crystal; symmetry; system; method; remark; result; experimental value
monoclinic CrPt2CoO4; C2/m; +0.75% isotropic strain within the (001) plane; DFT (PBEsol); -; "longest O bond length in the first coordination shell 2.007 Å; perpendicular strain ε_⊥ along the (001) normal -0.864 %"; -
hexagonal MnBi; P6_3/mmc; -1.5% isotropic strain within the (11-20) plane; revTPSS; -; calculated energy band gap 0.0 eV; unstrained MnBi (low-temperature phase, NiAs type, P63/mmc): band gap = 0 eV (metallic, no gap)
monoclinic Zr2SbSi3; C2/m; -; PET-OMat-S (machine-learned potential); -; frequency of the lowest Γ-point optical mode (negative values denote imaginary frequencies) 87.55 cm-1; -
orthorhombic Cr2OSCl2; Pmm2; -; SCAN; -; net magnetic moment μ 1.0 μB/atom; -
tetragonal SmAuGa3; I-4m2; -; DFT (PBE); -; net magnetic moment μ 1.2 μB/atom; -
cubic MnFeCr4S8; F-43m; under uniaxial strain of -1% in the [110] direction; DFT (PBEsol); not the ground state; calculated energy band gap 0.0 eV; -
rhombohedral YAlO3; R-3c; +1.5% equibiaxial strain in (0001), other strain components zero; TASK; -; calculated energy band gap 6.4 eV; -
hexagonal Mn3Ir; P6_3/mmc; +1.6% isotropic strain within the (11-20) plane; DFT (PBEsol); -; "DOS within ~0.2 eV of E_F 1.107 states/eV per atom; E_strained − E_unstrained 10.81 meV per atom; mean in-plane stress (negative in compression) 9.508 GPa"; -